Computed values

[r2SCAN+rVV10] RbYMnTe3 in Cmcm: crystal density = 4.94 g cm⁻³, energy above the convex hull of competing phases = -15 meV atom⁻¹, cohesive energy of the solid = 4.00 eV atom⁻¹
[DFT (PBEsol)] MoPt3Si4 in Pnma, F at an interstitial site (F_i): F–host binding energy for a single guest atom = -0.40 eV, effective volume of one added fluorine atom = 13.4 Å³, change in the cell's net magnetic moment due to a single fluorine interstitial = 0.00 Bohr magnetons